First-principles data

tetragonal perovskite lead titanate, (001) biaxial strain, ε_∥ = +2.4%, ε_⊥ = 0 by GW (G0W0@LDA) → theoretical VBM–CBM gap 3.25 eV
GeSi9 in R3m by DFT-PBEsol → lattice parameter a 3.859 Å, c 47.22 Å, crystal density 2.662 g cm⁻³, mean distance to the closest neighbouring atom 2.356 Å, d_min(Ge–first shell) 2.376 Å, distance from germanium to the furthest atom in its first coordination sphere 2.399 Å
CuGaCl4 in Cmmm, no. 65, 8 GPa by DFT-HSE06 → theoretical minimum direct energy gap 1.981 eV
Sc2InN3 in P-3m1, no. 164, biaxial ε_∥ = +1%, (0001) plane by HSEsol → theoretical minimum direct energy gap 3.381 eV